[band alignment (HSE06, as a correction to r2SCAN+U)] TaNiNdCaO6 in P2_1, (001) slab (remark: from the mean of two faces 1.2 eV apart; about 1.0 eV more on a face of like energy): lower of the electron and hole barriers from GaAs (HSE06, most stable facet) = 0.81 eV